compound & case & theory & remark & thermodynamic charge-state transition energy (0/-1) measured from the valence band top of 4H-SiC [eV] \\
\hline
near-interface C vacancy, SiO$_{2}$ on the polar faces of 4H SiC, model no. 3 & 3.2 Å from interface 2 toward the 4H-SiC bulk, C face (000-1) of 4H-SiC in contact with SiO$_{2}$, Si-coordinated site, CN = 4 & HISS & one site in one model; a metastable level in HSE06; includes a wider rearrangement of the stack; the carrier is trapped on other atoms nearby; involves a charge that breaks a bond of the interface's own; the same calculation in HSE06 missed its lab check & 3.43 \\